Crystal  Symmetry  Case  Functional  Remark  Energy of formation [eV]
ScSb$_3$Se$_2$Te$_4$  -  neutral Te-on-Se antisite (3-fold site) in a sheet, 20-atom cell, chemical potentials of the pure elements  PET-OMat-S (machine-learned potential)  -  0.52
Pt3SSe5  P3m1  neutral Se vacancy (site 1 of 5), 36-atom cell, from the pure elements  MACE-MPA-0 (machine-learned potential)  doubtful: it includes the strain energy of another functional's geometry  1.17
IGZO (InGaZnO$_4$)  #160  neutral Ga-on-In antisite, 28-atom cell, chemical potentials of the pure elements  PBEsol+D3(BJ)  doubtful: it includes the strain energy of another functional's geometry  -0.25
HfNBr  Pmmn  neutral Hf vacancy, 24-atom cell, from the pure elements  PBE+D3(BJ)  -  12.10
ordered Mg$_{0.5}$Zn$_{0.5}$Rh$_2$O$_4$  #216  neutral Mg-on-Rh antisite, 28-atom cell, chemical potentials of the pure elements  GGA-PBEsol  -  -4.69
Ge$_2$SiN$_4$  #9  neutral Si-on-Ge antisite (site 2 of 2), 28-atom cell, chemical potentials of the pure elements  DFT-LDA  doubtful: it includes the strain energy of another functional's geometry  -2.45
ordered InSe$_{0.75}$S$_{0.25}$  #156  neutral In interstitial, 32-atom cell, chemical potentials of the pure elements  PET-OMAD-S+D3(BJ) (machine-learned potential)  -  1.30
GaScMgO$_4$  #160  neutral Sc-on-Mg antisite, 28-atom cell, chemical potentials of the pure elements  DFT-LDA  doubtful: it includes the strain energy of another functional's geometry  -0.78
YSc2Ga2N5  R-3m  neutral H interstitial, 30-atom cell, from the pure elements  DFT-LDA  doubtful: it includes the strain energy of another functional's geometry  0.54
AlNb$_2$TiC$_2$  #156  neutral Al vacancy (next to 6 Al, 3 Nb and 3 Ti), 48-atom cell, chemical potentials of the pure elements  GGA-PBEsol  -  3.45
ordered Cs$_{0.5}$Rb$_{0.5}$H  #166  neutral Rb-on-Cs antisite, 28-atom cell, chemical potentials of the pure elements  PET-MAD-S 1.6+D3(BJ) (machine-learned potential)  -  0.02
MgSe2O5  Pbcn  neutral Mg vacancy, 32-atom cell, from the pure elements  r²SCAN  -  8.75
Ge3Si  P3m1  neutral Ge vacancy (site 5 of 6), 32-atom cell, Si-rich  GGA-PBEsol  -  2.13
silver hydride (AgH)  #156  neutral H vacancy, H-rich limit, 36-atom supercell  GGA-PBEsol  -  0.16
CrSi  P213  neutral Cr vacancy, 32-atom cell, Cr-rich  DFT-LDA  doubtful: it includes the strain energy of another functional's geometry  1.89
InNbScC  #187  neutral C vacancy, 32-atom cell, chemical potentials of the pure elements  GGA-PBEsol  -  2.89
ordered Zr$_{0.5}$Ti$_{0.5}$N  #123  neutral Zr vacancy, 32-atom cell, chemical potentials of the pure elements  r²SCAN  -  3.58
ordered W$_{0.5}$Mo$_{0.5}$SSe  #187  neutral S vacancy, 24-atom cell, chemical potentials of the pure elements  PET-OMAD-S (machine-learned potential)  doubtful: it includes the strain energy of another functional's geometry  3.42
ordered Hf$_{0.75}$Zr$_{0.25}$O$_2$  #25  neutral H interstitial, 24-atom cell, chemical potentials of the pure elements  r²SCAN  doubtful: it includes the strain energy of another functional's geometry  3.29
pyrite-type palladium diarsenide  -  neutral O interstitial, Pd-rich limit, 24-atom supercell  GGA-PBE  doubtful: it includes the strain energy of another functional's geometry  1.05
Be2GeSiAs4  I-4  neutral Si-on-Be antisite (site 2 of 2), 40-atom cell, from the pure elements  PBE+D3(BJ)  -  2.19
Nb2W3  Fmmm  neutral W vacancy (14-fold site), 35-atom cell, Nb-rich  MACE-MPA-0 (machine-learned potential)  -  3.78
ordered Cd$_{0.25}$Zn$_{0.75}$Te  #156  neutral Zn vacancy (site 2 of 3), 32-atom cell, chemical potentials of the pure elements  PBEsol+D3(BJ)  -  1.82
ordered Ge$_{0.5}$Si$_{2.5}$N$_4$  #82  neutral N vacancy (next to 1 Ge and 2 Si), 28-atom cell, chemical potentials of the pure elements  r²SCAN  doubtful: it includes the strain energy of another functional's geometry  4.66
orthorhombic perovskite BTO  -  neutral O interstitial, referenced to the elemental phases, 30 atoms per supercell, biaxial ε$_∥$ = +2.4% in (001)  MACE-MPA-0 (machine-learned potential)  -  2.08
Al$_2$In$_4$As$_3$Sb$_3$  #1  neutral Sb vacancy (next to 4 In), 24-atom cell, chemical potentials of the pure elements  TPSS  doubtful: it includes the strain energy of another functional's geometry  1.63
WTaS$_2$Se$_2$  #156  neutral Se-on-W antisite, 24-atom cell, chemical potentials of the pure elements  PBE+D3(BJ)  -  4.82
HfSnSSe3  P3m1  neutral S vacancy, 24-atom cell, from the pure elements  DFT-LDA  doubtful: it includes the strain energy of another functional's geometry  4.57
gold (Au)  -  neutral N interstitial, 27-atom cell, chemical potentials of the pure elements  GGA-PBE  doubtful  4.05
alpha-LiAlO2  R-3m  neutral Al vacancy, 28-atom cell, from the pure elements  GGA-PBEsol  -  11.81
Al$_4$GaInN$_6$  #156  neutral Al vacancy (site 2 of 4), 36-atom cell, chemical potentials of the pure elements  GGA-PBEsol  -  9.40
ordered PbS$_{0.6}$Se$_{0.4}$  #12  neutral Pb vacancy (site 3 of 3), 30-atom cell, chemical potentials of the pure elements  SCAN  doubtful: it includes the strain energy of another functional's geometry  2.50